DFT results

Calculations on an In atom (bonded to 5 O; 2.86 Å from the defect) at an O vacancy holding two H (charge 0; as two H on metals; the missing O was bonded to 2 In and 1 Ga; nearest metals Ga at 1.8 Å, In at 2.3 Å, Zn at 2.8 Å, In at 2.9 Å and Zn at 3.5 Å) in amorphous InGaZnO4 generated with a cooling rate of 270 K/ps with DFT (r2SCAN) (remark: not checked against measurements; a learned potential made the glass; includes a lasting rearrangement of the glass; with the core hole its sign may differ) yield an initial-state In 1s core-level binding energy shift relative to the In average in the defect-free film of 0.41 eV and a defect-induced initial-state shift in the In 1s binding energy of the same atom of -0.17 eV.